LiIn5Cl6 [C2/m, No. 12]; r²SCAN+rVV10; formation energy -1.14 eV per atom